Calculated properties

compound	symmetry	system	functional	remark	classical capture barrier from the configuration-coordinate curves (hole capture at charge +3) [eV]	Marcus capture barrier (hole capture at charge +3) [eV]
monoclinic HfO2	P21/c	Se on O's site, on the O site with 3 Hf neighbours at a mean 2.08 Å, net spin 0 μB at charge +4 and 1 μB at charge +3, in a metastable form at charge +4	DD-r2SCAN	it has rearranged away from the named sites; one charge is never the lowest (negative U); the host also self-traps holes; such barriers missed their lab check, and real ones can be far lower	0.02	0.01
beta-silicon nitride	-	C in an interstitial position, M_tot = 0 μ_B at q = +4, M_tot = 1 μ_B at q = +3	hybrid DFT (HSE06)	an unsure charge correction; such barriers missed their lab check, and real ones can be far lower	0.30	0.28